First-principles data

r2SCAN on r2SCAN+rVV10 geometries predicts that an O atom (bonded to C, and to Ru of the surface) of intact adsorbed HCOOH on bare Ru(0001) surface (surface coverage 0.99 nm⁻²) (remark: at best metastable, as a reacted form is lower) has a Bader effective charge of oxygen in the ground state of -1.19 e, a Bader charge of O with the core hole (hole charge included) of -0.74 e and an increase in the adsorbate's Bader electron population with the core hole (an overestimate of the charge transfer) of 0.63.